Calculated properties

Q: What does r2SCAN+rVV10 give for rhombohedral ordered Ge$_{0.125}$Si$_{0.875}$C (space group R3m, rhombohedral) (-0.8% (0001) biaxial strain)?
A: The CBM effective mass is 0.51 m0.

Task: estimate the r2SCAN meta-GGA result for tetragonal ordered BaZr$_{0.5}$Ti$_{0.5}$O$_{3}$ (space group P4/mmm, tetragonal) (at a pressure of 8 GPa) (remark: doubtful).
Answer: CBM effective mass 0.70 m0

Q: What does MS2 give for BiSbSe2Te (space group R3m)?
A: The CBM effective mass is 0.13 m0.

Task: estimate the DFT-LDA result for monoclinic ordered W$_{0.75}$Mo$_{0.25}$SSe (space group Pm, monoclinic) (+1.5% uniaxial strain parallel to [010]).
Answer: CBM effective mass 0.67 m0